DFT results

## aqueous conversion of [Ge(C4H3O6)(OH)3]²⁻ (trigonal bipyramidal, singlet, ligand bound by 1 alcohol O and 1 carboxyl O, protonated at alcohol O) to [Ge(C4H3O6)(OH)3(H2O)]²⁻ (octahedral, singlet, ligand bound by 1 alcohol O and 1 carboxyl O, protonated at alcohol O), balanced by liquid water; ligand, in any protonation state: L-tartrate
PBE0-D3(BJ)/SMD//B3LYP-D4 with no outer waters results
remark: not checked against measurements
standard Gibbs energy change at 25 °C: 32.4 kJ/mol

## aqueous conversion of [Zn(HCO3)(OH)(H2O)4] (octahedral, singlet, ligand bound by 1 O, protonated at O) to [Zn(HCO3)(OH)(H2O)2] (tetrahedral, singlet, ligand bound by 1 O, protonated at O), balanced by liquid water; ligand, in any protonation state: carbonate
ωB97M-V/SMD//B3LYP-D4 with 12 explicit outer waters and a learned potential's vibrations results
remark: not checked against measurements; unsure by about 10 kJ/mol
standard Gibbs energy change at 25 °C: 0.0 kJ/mol

## aqueous conversion of [Bi(OH)(H2O)5]²⁺ (pentagonal pyramidal, singlet) to [Bi(OH)(H2O)6]²⁺ (pentagonal bipyramidal, singlet), balanced by liquid water
ωB97M-V/SMD//B3LYP-D4 with 12 explicit outer waters and a learned potential's vibrations results
remark: not checked against measurements; unsure by about 10 kJ/mol
standard Gibbs energy change at 25 °C: 4.0 kJ/mol

## aqueous conversion of [Ce(HO2)2(H2O)5]²⁺ (distorted tricapped trigonal prismatic, singlet, ligand bound by 2 O and 2 OH, protonated at coordinated O ×2) to [Ce(HO2)2(H2O)6]²⁺ (bicapped square antiprismatic, singlet, ligand bound by 2 O and 2 OH, protonated at coordinated O ×2), balanced by liquid water; ligand, in any protonation state: peroxide
r2SCAN-D4/SMD//B3LYP-D4 with no outer waters results
remark: not checked against measurements
standard Gibbs energy change at 25 °C: -0.8 kJ/mol

## aqueous conversion of [Ti(C3H6NO2)(OH)3(H2O)] (octahedral, singlet, ligand bound by 1 amine N and 1 carboxyl O) to [Ti(C3H7NO2)(OH)4] (trigonal bipyramidal, singlet, ligand bound by 1 carboxyl O, protonated at amine N), balanced by liquid water; ligand, in any protonation state: β-alaninate
ωB97M-V/SMD//B3LYP-D4 with 12 explicit outer waters and a learned potential's vibrations results
remark: not checked against measurements; unsure by about 10 kJ/mol
standard Gibbs energy change at 25 °C: 11.0 kJ/mol

## aqueous conversion of [Pb(HPO4)(H2O)3] (distorted pyramidal, with the ion at the apex, singlet, ligand bound by 1 phosphoryl O, protonated at phosphoryl O) to [Pb(HPO4)(H2O)2] (trigonal pyramidal, singlet, ligand bound by 1 phosphoryl O, protonated at phosphoryl O), balanced by liquid water; ligand, in any protonation state: phosphate
ωB97M-V/SMD//B3LYP-D4 with no outer waters results
remark: not checked against measurements
standard Gibbs energy change at 25 °C: -5.2 kJ/mol

## aqueous conversion of [Fe(C5H9NO2)(OH)(H2O)4]²⁺ (octahedral, sextet, ligand bound by 1 carboxyl O, protonated at amine N) to [Fe(C5H9NO2)(OH)(H2O)3]²⁺ (octahedral, sextet, ligand bound by 2 carboxyl O, protonated at amine N), balanced by liquid water; ligand, in any protonation state: L-prolinate
ωB97M-V/SMD//B3LYP-D4 with no outer waters results
remark: not checked against measurements
standard Gibbs energy change at 25 °C: 14.4 kJ/mol

## the aqueous conversion of [Ga(NO2)(H2O)5]²⁺ (octahedral, singlet, ligand bound by 1 O) to [Ga(NO2)(H2O)5]²⁺ (octahedral, singlet, ligand bound by 1 N), ligand, in any protonation state: nitrite
LC-ωPBE-D3(BJ)/SMD//B3LYP-D4 with no outer waters results
remark: not checked against measurements
standard Gibbs energy change at 25 °C: 16.6 kJ/mol